Computed values

Q: What does DFT-LDA give for the (010) Ga surface [Cmce, orthorhombic] (film 7.6 angstroms in thickness) (remark: doubtful: it includes the strain energy of another functional's geometry)?
A: The E$_{surf}$ is 1.1 J m-2.
Measurements on Ga (Cmce) find a mean surface energy of 0.767 J/m² (283 to 293 K).